Simulation summary

crystal, system, functional, remark, average ICOHP of the H-Ge bonds for added H coordinated to 1 Ge [eV], "mean ICOBI per H–Ge bond, added H with 1 Ge neighbours"
"originally adsorbate-free Ge(100) with buckled dimer rows in p(2×2) order, with 1.6 HBr nm⁻² added by adsorption", 1.28 nm² cell, r²SCAN+rVV10, from a provisional projection, -6.08, 0.93